Simulation summary

[ωB97M-V without VV10//ωB97X-D3(BJ)] gaseous PHF, name: fluorohydridophosphorus (remark: not checked against measurements): mean static electronic polarisability = 4.19 Å3
[ωB97M-V without VV10//ωB97X-D3(BJ)] gaseous Ir(acac), name: (acetylacetonato)iridium (remark: not checked against measurements): mean static electronic polarisability = 17.3 Å3
[ωB97M-V without VV10//ωB97X-D3(BJ)] gaseous MnOCl2, name: dichlorooxomanganese (remark: not checked against measurements): mean static electronic polarisability = 9.49 Å3
[ωB97M-V without VV10//ωB97X-D3(BJ)] gaseous AsH2Cl, name: chloroarsine (remark: not checked against measurements): mean static electronic polarisability = 7.10 Å3
[ωB97M-V without VV10//ωB97X-D3(BJ)] gaseous GaH3(NMe3), name: trihydrido(trimethylamine)gallium (remark: not checked against measurements): mean static electronic polarisability = 12.2 Å3
[ωB97M-V without VV10//ωB97X-D3(BJ)] gaseous PdF2, name: palladium difluoride (remark: not checked against measurements; a ground state's spin is unsure): mean static electronic polarisability = 4.67 Å3
[ωB97M-V without VV10//ωB97X-D3(BJ)] gaseous TaHCl4, name: tetrachlorohydridotantalum (remark: not checked against measurements): mean static electronic polarisability = 15.1 Å3
[ωB97M-V without VV10//ωB97X-D3(BJ)] gaseous ZrCl3(NHMe), name: trichloro(methylamido)zirconium (remark: not checked against measurements): mean static electronic polarisability = 15.5 Å3
[ωB97M-V without VV10//ωB97X-D3(BJ)] gaseous Mo(NH2), name: amidomolybdenum (remark: not checked against measurements; a structure keeps a stray imaginary mode): mean static electronic polarisability = 11.2 Å3
[ωB97M-V without VV10//ωB97X-D3(BJ)] gaseous Rh(CO)(NO), name: carbonyl(nitrosyl)rhodium (remark: not checked against measurements): mean static electronic polarisability = 10.0 Å3
[ωB97M-V without VV10//ωB97X-D3(BJ)] gaseous FeO(OH)2, name: dihydroxooxoiron (remark: not checked against measurements): mean static electronic polarisability = 6.70 Å3
[ωB97M-V without VV10//ωB97X-D3(BJ)] gaseous Co(CO)2(NO)(OH2), name: aquadicarbonyl(nitrosyl)cobalt (remark: not checked against measurements; spin-contaminated): mean static electronic polarisability = 12.7 Å3
[ωB97M-V without VV10//ωB97X-D3(BJ)] gaseous Si(OH)2(OMe), name: dihydroxo(methoxo)silicon (remark: not checked against measurements): mean static electronic polarisability = 8.32 Å3
[ωB97M-V without VV10//ωB97X-D3(BJ)] gaseous SiCl3(NHMe), name: trichloro(methylamino)silane (remark: not checked against measurements): mean static electronic polarisability = 12.6 Å3
[ωB97M-V without VV10//ωB97X-D3(BJ)] gaseous MgCp(SMe), name: (cyclopentadienyl)(methanethiolato)magnesium (remark: not checked against measurements): mean static electronic polarisability = 16.3 Å3
[ωB97M-V without VV10//ωB97X-D3(BJ)] gaseous TaCl(NMe2), name: chloro(dimethylamido)tantalum (remark: not checked against measurements; a ground state's spin is unsure; spin-contaminated): mean static electronic polarisability = 16.2 Å3
[ωB97M-V without VV10//ωB97X-D3(BJ)] gaseous TiF2(NMe2), name: (dimethylamido)difluorotitanium (remark: not checked against measurements): mean static electronic polarisability = 10.4 Å3
[ωB97M-V without VV10//ωB97X-D3(BJ)] gaseous CoCl2(OH2), name: aquadichlorocobalt (remark: not checked against measurements): mean static electronic polarisability = 9.45 Å3
[ωB97M-V without VV10//ωB97X-D3(BJ)] gaseous SbO2, name: antimony dioxide (remark: not checked against measurements): mean static electronic polarisability = 6.58 Å3
[ωB97M-V without VV10//ωB97X-D3(BJ)] gaseous BH2(NEtMe), name: (ethylmethylamino)borane (remark: not checked against measurements): mean static electronic polarisability = 9.48 Å3
[ωB97M-V without VV10//ωB97X-D3(BJ)] gaseous Al(NH3), name: amminealuminium (remark: not checked against measurements; a structure keeps a stray imaginary mode): mean static electronic polarisability = 16.7 Å3
[ωB97M-V without VV10//ωB97X-D3(BJ)] gaseous NiHF, name: fluorohydridonickel (remark: not checked against measurements): mean static electronic polarisability = 4.09 Å3
[ωB97M-V without VV10//ωB97X-D3(BJ)] gaseous Ir(MeCp)2, name: bis(methylcyclopentadienyl)iridium (remark: not checked against measurements): mean static electronic polarisability = 25.1 Å3
[ωB97M-V without VV10//ωB97X-D3(BJ)] gaseous IrCp(thf), name: (cyclopentadienyl)(tetrahydrofuran)iridium (remark: not checked against measurements; a ground state's spin is unsure): mean static electronic polarisability = 21.9 Å3